Computed values

crystal; symmetry; system; functional; remark; result
wurtzite ZnO; P63mc; Ce on Zn's site, charge +2, no free-carrier scattering, 1e20 defects/cm³, averaged over directions; r²SCAN + T-matrix and Boltzmann transport; "this method missed its lab check on dopants that give free carriers; the defect's scattering is probably a little low"; "lattice thermal conductivity at 200 K 29.9 W/(m K); lattice thermal conductivity at 400 K 17.9 W/(m K); lattice thermal conductivity at 600 K 12.7 W/(m K)"
single Zn adatom on monolayer h-BN; -; -; r²SCAN+rVV10; -; "distance to the nearest N atom (at the easiest hop's saddle) 3.31 Å; height above the clean surface's outermost atom (at the easiest hop's saddle) 3.24 Å; Bader charge (at the easiest hop's saddle) 0.02 e; magnitude of its Hirshfeld spin moment (at the easiest hop's saddle) 0.00 μB"